[PET-MAD-S 1.6+D3(BJ) (machine-learned potential)] Cs₂HgTe₂ (#55): lowest optical-branch frequency at the BZ center (negative for an imaginary mode) = 22.37 1/cm
[PBE] GaP (gallium phosphide) (#166), -0.8% biaxial strain parallel to (10-10): lowest optical-branch frequency at the BZ center (negative for an imaginary mode) = 69.03 1/cm
[SevenNet-l3i5 (machine-learned potential)] SnSi5Ge6 (Cm): lowest optical-branch frequency at the BZ center (negative for an imaginary mode) = 59.55 1/cm
[MACE-MPA-0 (machine-learned potential)] B2NP (P-4m2) (remark: doubtful: it relaxed to a cell whose proportions differ from the given one's by over 8%): lowest optical-branch frequency at the BZ center (negative for an imaginary mode) = 313.3 1/cm